Formula & Theory & Remark & ΔE$_{form}$ with CH$_{4}$, NH$_{3}$ and H$_{2}$ gases as the energy reference [eV] \\
\hline
CHNH$_{2}$ adsorbed on θ-CuAl$_{2}$(001) with Al termination & RPBE//rev-vdW-DF2 & the same calculation in rev-vdW-DF2 missed its lab check & 0.99 \\